Calculated properties

Task: estimate the r2SCAN result for La2Sc2Ge2C [#139].
Answer: nearest-neighbour bond length d(Sc–C) 2.25 Å, nearest-neighbour bond length d(La–C) 2.63 Å and nearest-neighbour bond length d(Sc–Ge) 3.01 Å

Q: What does r2SCAN give for Co7Ga3 [C2/m]?
A: The nearest-neighbour bond length d(Co–Ga) is 2.42 Å and the NN Co–Co separation is 2.43 Å.

Task: estimate the r2SCAN result for RhPd4In5 [P4/mmm].
Answer: nearest-neighbour bond length d(Rh–In) 2.79 Å and nearest-neighbour bond length d(Pd–In) 2.82 Å

Q: What does r2SCAN give for ZrAgZn10 [Pmmm]?
A: The NN Zn–Zn separation is 2.41 Å, the nearest-neighbour bond length d(Ag–Zn) is 2.81 Å and the nearest-neighbour bond length d(Zr–Zn) is 2.99 Å.

Task: estimate the r2SCAN result for Ba2CaMg3 [#123].
Answer: nearest-neighbour bond length d(Ca–Mg) 3.46 Å and nearest-neighbour bond length d(Ba–Mg) 3.77 Å

Q: What does r2SCAN give for LiTaSiO5 [#14]?
A: The nearest-neighbour bond length d(Si–O) is 1.62 Å, the nearest-neighbour bond length d(Ta–O) is 1.89 Å and the nearest-neighbour bond length d(Li–O) is 1.93 Å.

Task: estimate the r2SCAN result for Ca2Ni3Sn [#166].
Answer: nearest-neighbour bond length d(Ni–Sn) 2.61 Å and nearest-neighbour bond length d(Ca–Ni) 3.06 Å

Q: What does r2SCAN give for Ca3Rh2P3 [#63]?
A: The nearest-neighbour bond length d(Rh–P) is 2.33 Å and the nearest-neighbour bond length d(Ca–P) is 2.82 Å.

Task: estimate the r2SCAN+rVV10 result for Rb3Sc2USe6 [#12].
Answer: nearest-neighbour bond length d(Sc–Se) 2.76 Å, nearest-neighbour bond length d(U–Se) 2.92 Å and nearest-neighbour bond length d(Rb–Se) 3.31 Å

Task: estimate the r2SCAN result for BaAu2Al2 [#139].
Answer: nearest-neighbour bond length d(Au–Al) 2.63 Å and nearest-neighbour bond length d(Ba–Au) 3.55 Å

Task: estimate the r2SCAN result for BiCoSe [#31].
Answer: nearest-neighbour bond length d(Co–Se) 2.40 Å and nearest-neighbour bond length d(Bi–Co) 2.58 Å

Task: estimate the r2SCAN+rVV10 result for C30H22N8O2 [#2].
Answer: nearest-neighbour bond length d(H–O) 0.98 Å, nearest-neighbour bond length d(C–H) 1.08 Å and nearest-neighbour bond length d(C–N) 1.31 Å

Task: estimate the r2SCAN result for Mg2PdSn2 [#12].
Answer: nearest-neighbour bond length d(Pd–Sn) 2.70 Å and nearest-neighbour bond length d(Mg–Pd) 2.75 Å

Q: What does r2SCAN give for CuGeF5 [#71]?
A: The nearest-neighbour bond length d(Ge–F) is 1.78 Å and the nearest-neighbour bond length d(Cu–F) is 1.99 Å.

Q: What does r2SCAN give for CeCu2Zn3 [#191]?
A: The nearest-neighbour bond length d(Cu–Zn) is 2.58 Å and the nearest-neighbour bond length d(Ce–Cu) is 3.00 Å.

Task: estimate the r2SCAN result for Y8IrIn2 [#12].
Answer: nearest-neighbour bond length d(Y–Ir) 2.83 Å and nearest-neighbour bond length d(Y–In) 3.13 Å

Task: estimate the r2SCAN result for SrGa4Al2 [#71].
Answer: nearest-neighbour bond length d(Ga–Al) 2.49 Å, NN Ga–Ga separation 2.53 Å and nearest-neighbour bond length d(Sr–Ga) 3.28 Å

Q: What does r2SCAN give for Rb [#141]?
A: The NN Rb–Rb separation is 4.73 Å.

Q: What does r2SCAN+rVV10 give for C12H18O5 [#2]?
A: The nearest-neighbour bond length d(H–O) is 1.01 Å, the nearest-neighbour bond length d(C–H) is 1.08 Å, the nearest-neighbour bond length d(C–O) is 1.24 Å and the NN C–C separation is 1.34 Å.

Q: What does r2SCAN+rVV10 give for LiTl2LaCl6 [#14]?
A: The nearest-neighbour bond length d(Li–Cl) is 2.55 Å, the nearest-neighbour bond length d(La–Cl) is 2.77 Å and the nearest-neighbour bond length d(Tl–Cl) is 3.18 Å.

Task: estimate the r2SCAN+rVV10 result for K2Mg2Se2S [#12].
Answer: nearest-neighbour bond length d(Mg–S) 2.35 Å, nearest-neighbour bond length d(Mg–Se) 2.60 Å and nearest-neighbour bond length d(K–S) 3.11 Å

Task: estimate the r2SCAN result for HfRh5As [#123].
Answer: nearest-neighbour bond length d(Rh–As) 2.46 Å, nearest-neighbour bond length d(Hf–Rh) 2.78 Å and NN Rh–Rh separation 2.78 Å

Task: estimate the r2SCAN+rVV10 result for Li3Nd2SmTe6 [C2/m].
Answer: nearest-neighbour bond length d(Li–Te) 3.05 Å, nearest-neighbour bond length d(Sm–Te) 3.13 Å and nearest-neighbour bond length d(Nd–Te) 3.16 Å

Q: What does r2SCAN+U+rVV10 give for KTlMoCl6 [#163]?
A: The nearest-neighbour bond length d(Mo–Cl) is 2.40 Å, the nearest-neighbour bond length d(K–Cl) is 3.10 Å and the nearest-neighbour bond length d(Tl–Cl) is 3.16 Å.